Calculated properties

YVO4 (yttrium orthovanadate) in I41/amd, nickel-on-vanadium substitution (Ni_V), 1 in 8 by PBEsol → net spin moment of the cell 1 μB, largest spin moment on one atom 0.479 μB
IrNi7 in Fm-3m, ruthenium-on-iridium substitution (RuIr), 1 in 4 by HISS (remark: doubtful) → net spin moment of the cell 32.17 μB
FeCo5 in P-62m, Ru substituting for Fe, 1 in 6 by vdW-DF-cx (remark: doubtful) → net spin moment of the cell 58.94 μB
Tl3FeCl5 in Fmmm, cadmium-on-thallium substitution (CdTl) (9-fold site), 1 in 12 by BLYP+U → net spin moment of the cell 15 μB, largest spin moment on one atom 3.594 μB